Calculated properties

(110)-oriented orthorhombic Hg₂AgBS₄ surface [Pmn2₁] / r2SCAN / surface energy: 0.19 J/m2